Fe2B (diiron boride) (space group I4/mcm, #140), neutral vacancy on the Fe sublattice (V_Fe), calculated in a cell of 24 atoms by DFT (PBEsol) => DOS near E_F (about ±0.4 eV) 0.878 states/eV per atom, spin polarisation of the electronic states near the Fermi level -6.87 %, total spin moment per cell 23.77 μ_B, largest local magnetic moment (spin contribution) 1.986 μ_B
InAlCTe (space group R3m, #160), neutral vacancy on the In sublattice (V_In), calculated in a cell of 28 atoms by r2SCAN meta-GGA => DOS near E_F (about ±0.4 eV) 0.210 states/eV per atom